Calculated properties

We ran optB88-vdW on Mo3WO8 [Pm-3m] (remark: doubtful: the cell and its end members may not have kept one structure) and found that its energy of mixing ΔE<sub>mix</sub> (reference states: MoO<sub>2</sub> and WO<sub>2</sub>, both in space group Fm-3m) is -10.88 meV per atom.